Simulation summary

Fe6Al2C (Fm-3m, no. 225); r2SCAN; net spin moment 0.0 μ_B/atom
SrCaBN2H (Pnma, no. 62); DD-r2SCANH with spin-orbit coupling; calculated band gap E_g 4.8 eV